First-principles data

Within SOGGA, Mg2CuAlSe4 (space group I-42m) (+3% biaxial strain in the (100) plane, other dimensions held) is found to have a ΔE vs. the undeformed cell of 15.57 meV/atom and an average in-plane normal stress (+ tensile, − compressive) of 3.380 GPa.
Within HSE, Y2O2Te (space group I4/mmm) (+1.6% uniaxial strain along [100]) is found to have a V/N of 19 Å^3/atom.
Within PET-OMAD-S (machine-learned potential), Ti2RuAl3 (space group #156) is found to have a ΔHf of -0.2 eV per atom.
2H-CrS2 (space group P63/mmc) (+3.6% shear strain between [11-20] and [0001]) was studied in LDA (remark: without LO-TO splitting), where its highest Γ-point phonon frequency equals 533 1/cm.
Within GGA-PBEsol, PtGaAl2 (space group #63) is found to have a V/N of 16 Å^3/atom.
Within mBJ, NaSr2LaSe4 (space group #10) (cell parameters taken from NaSr2LaS4) is found to have a calculated direct band gap of 2.132 eV.
Within PBEsol+D3(BJ), Mg2Hg2S3Te (space group Cmmm) is found to have a DOS within ~0.2 eV of EF of 0.230 states/eV per atom.
Within AM05, PbCd2S3 (space group #44) (remark: doubtful: it includes the strain energy of another functional's geometry) is found to have a ΔHf of -0.5 eV per atom.